First-principles data

| Compound | Symmetry | Method | Magnetic moment [μ_B/atom] |
|---|---|---|---|
| rhombohedral Ca₂GaSiI | R3m | r2SCAN+rVV10 | 0.00 |
| cubic HfMo₂O₈ | P2₁3 | r2SCAN meta-GGA | 0.00 |
| tetragonal Zr₂CoIrBi₂ | I4̄2d | r2SCAN+rVV10 | 0.00 |
| tetragonal CsZrO₂F | P4/mmm | r2SCAN meta-GGA | 0.00 |
| hexagonal Ba₂B₃S₆F | P6̄c2 | HSE06 hybrid DFT | 0.00 |
| orthorhombic BaAg₂GeS₄ | I222 | r2SCAN+rVV10 | 0.00 |
| CaC2-type LuC₂ | I4/mmm | r2SCAN meta-GGA | 0.00 |
| tetragonal RaMg₂N₂ | I4/mcm | r2SCAN meta-GGA | 0.00 |
| trigonal Ca₂N | P3̄m1 | r2SCAN meta-GGA | 0.00 |
| YAlSi | Cmcm | r2SCAN+rVV10 | 0.00 |
| orthorhombic KBaAg | Cmcm | DFT (PBE) | 0.00 |
| tetragonal ordered PbZr₀.₅Ti₀.₅O₃ | I4mm | HSE06 hybrid DFT | 0.00 |